Calculated properties

According to PBEsol, the (110) Co$_{5}$Ga$_{4}$Ge surface (#123) (8.0 Å thick film) has a calculated E$_{gap}$ of 0.00 eV. According to r²SCAN, the (11$\bar{2}$0) InAl$_{3}$P$_{2}$Sb$_{2}$ surface (#160) (4.2 Å thick film) has a γ$_{surf}$ of 0.53 J/m^2. According to mBEEF, Ga substituting for Si (site 6 of 7) in Si$_{7}$C$_{3}$Ge$_{4}$ (#1) (1/14 substitution) (remark: doubtful: it includes the strain energy of another functional's geometry) has an energy of substitution of -0.12 eV. At the PBEsol level, Mg$_{2}$FeRh$_{4}$Ge (#123) shows a near-Fermi-level density of states (DOS, window half-width ≈ 0.4 eV) of 0.348 states/eV per atom, an electron spin polarization in an energy window around E$_{F}$ of -4.66 % and a largest atomic spin magnetic moment of 3.294 Bohr magnetons. According to HSE06, the (100) LaPtGa$_{3}$ surface (#107) (4.3 Å thick film) (remark: doubtful: it includes the strain energy of another functional's geometry) has a γ$_{surf}$ of 1.24 J/m^2. According to optB88-vdW, Ta substituting for Ti (site 3 of 3) in Ti$_{3}$PtSi$_{4}$ (#6) (1/12 substitution) (remark: doubtful: it includes the strain energy of another functional's geometry) has an energy of substitution of 0.79 eV. According to r²SCAN, Zr substituting for Hf in HfTi$_{4}$NbN$_{6}$ (#99) (1/4 substitution) has an a of 3.066 angstrom, a unit-cell parameter c of 12.96 angstrom, an avg. dopant–NN distance (6 neighbors) of 2.207 angstrom and a ΔV$_{atom}$/V$_{atom}$ of 0.134 %. At the HSEsol level, a neutral O vacancy in LiGaO2 (I-42d) (32-atom cell) shows a calculated largest eigenvalue gap in the neighborhood of the Fermi level of 3.945 eV and a calculated electronic gap between occupied and empty levels of 3.945 eV. When undoped LiGaO2 (Pna21) is measured, the band gap is 5.2 eV. At the SCAN+rVV10 level, IrPb$_{4}$ (#125) shows a near-Fermi-level density of states (DOS, window half-width ≈ 0.4 eV) of 0.465 states/eV per atom. According to r²SCAN, Rh substituting for Ga (site 2 of 2) in CaGa$_{4}$O$_{7}$ (#15) (1/8 substitution) has an energy of substitution of 5.58 eV. According to HSE06, Ta$_{3}$V$_{2}$Mo$_{3}$ (#71) has a calculated E$_{gap}$ of 0.00 eV. According to SOGGA, the neutral Li interstitial in SrCoSeO$_{6}$ (#149) (27-atom simulation cell, with respect to the elemental phases) (remark: doubtful: it includes the strain energy of another functional's geometry) has a ΔE$_{f}$ of -3.21 eV. At the HISS level, Ge substituting for P in tavorite LiPVO$_{4}$F (1/4 substitution) (remark: doubtful) shows a calculated largest eigenvalue gap in the neighborhood of the Fermi level of 3.351 eV. According to HSE06, a (110) film of Sr3Zn2Sn4 (about 9 Å thick (on the ordered crystal's own axes), with Ge for the outermost Sn) has a vacuum work function of 3.09 eV. At the HSEsol+SOC level, Mg$_{6}$Y$_{3}$ScCo$_{4}$ (#8) (remark: doubtful: it includes the strain energy of another functional's geometry) shows a mixing energy relative to Mg$_{3}$Y$_{2}$Co$_{2}$ and Mg$_{3}$Sc$_{2}$Co$_{2}$ in the Cmmm structure of 10.43 meV per atom. At the LDA level, zirconium monochloride (#164) shows a near-Fermi-level density of states (DOS, window half-width ≈ 0.2 eV) of 0.563 states/eV per atom and a mean Fermi velocity ⟨v$_{F}$⟩ of 2.385 10⁵ m/s.